Calculated properties

monoclinic Cu2NiSiO4 (P2/m, No. 10) was studied in vdW-DF-cx, where its magnetic moment per atom equals 0.2 Bohr magnetons per atom.